According to DFT-r2SCAN, MgCdPdF6 (P-31c) has a calculated energy gap of 2.39 eV.
At the r²SCAN+rVV10 level, GdBiSe3 (R3m) shows an E above hull of 54 meV per atom, a cohesive energy of the solid of 4.24 eV atom⁻¹, a ρ_calc of 6.92 g cm⁻³ and a DFT+SOC formation energy of -1.199 eV atom⁻¹.
At the r²SCAN+rVV10 level, C18H32CuN2O8P2 (P-1) shows a Pugh ratio (K/G) of 2.11, a P-wave velocity VP of 4.61 km s⁻¹, a transverse sound velocity of 2.48 km s⁻¹, an average speed of sound of 2.77 km s⁻¹, a Debye characteristic temperature of 402 K and a κ_min of 1.3 W/(m K).
According to r²SCAN+rVV10, Ba2HfTiSe6 (R-3m) has a Ba 5d PDOS at EF (states/eV/Ba atom) of 0.004, a Hf 5d PDOS at EF (states/eV/Hf atom) of 0.025, a Ti 3d PDOS at EF (states/eV/Ti atom) of 0.060 and a Se 4p PDOS at EF (states/eV/Se atom) of 0.047.